Calculated properties

Compound; Symmetry; System; Theory; Remark; Surface energy σ [J/m²]
Ca2MgO3; Immm; (100) surface, 9.7 Å film; HSE03; doubtful: it includes the strain energy of another functional's geometry; 1.67